Computed values

* the product complex of the gas-phase ligand exchange Rh(CH2CHCH2)(CO)2 + SiH2Cl2 → RhCl(CO)2 + SiH2ClCH2CHCH2, singlet: PW6B95-D3(BJ)//ωB97X-D3(BJ) (remark: not checked against measurements) H(298 K) − ΣH(free reactants, 298 K) -3.1 kJ/mol
* aqueous cleavage of the Si-N bond of Si(NH2)2-NH in the ring Si(NH2)2NH(SiH2NH)2 (a cluster model of silicon nitride) by F⁻, 3 further explicit waters, etchant at 1 mol/L, associative path: LC-ωPBE-D3(BJ)/SMD//B3LYP-D4 (remark: this method missed its lab check) ΔG_PC relative to isolated reactants (T = 25 °C) 8.8 kJ/mol
* amorphous phase of In-Ga-Zn-O with 4:2:3 cation stoichiometry, In atom (bonded to 5 O at 2.11 to 2.19 Å), defect-free, quenched sample 5: r2SCAN (remark: such values missed their lab check, which had only other elements; a learned potential made the glass) ¹¹⁵In nuclear quadrupole coupling constant (C_Q) 194 MHz, asymmetry parameter η of the electric field gradient tensor 0.63
* bare Pt(111) slab, one impact of a neutral 6.8 eV Xe atom, incident at 30° from the normal, on a line that passes 1.38 Å from Pt at the top and 1.86 Å from Pt at the top, slab at 0 K, depths below the host's highest atom, negative above it: r²SCAN molecular dynamics (remark: one trajectory, not a mean) distance of the incident particle from the nearest target atom 1.3 fs into the simulation 4.45 Å, distance of the incident particle from the nearest target atom 24 fs into the simulation 3.77 Å, distance of the incident particle from the nearest target atom 44.4 fs into the simulation 3.17 Å, distance of the incident particle from the nearest target atom 65 fs into the simulation 2.60 Å, distance of the incident particle from the nearest target atom 87.6 fs into the simulation 2.16 Å, distance of the incident particle from the nearest target atom 93.2 fs into the simulation 2.14 Å